Calculated properties

HSE06 hybrid DFT predicts that an O vacancy near the SiO2/strained-Si0.5Ge0.5(001) interface, strain set by Si (2.0 Å into the amorphous SiO2 from interface 1, total charge 0, reaction: Si-Si + H2 → Si-H + H-Si) (remark: one path at one site in one model; may include a change elsewhere in the stack; not checked against measurements) has an E_IS − E(site⁰) − E(H2, gas) of 0.29 eV, an E_TS − E(site⁰) − E(H2, gas) of 2.13 eV and an energy of the final state with respect to the neutral site plus free H2 of -0.33 eV.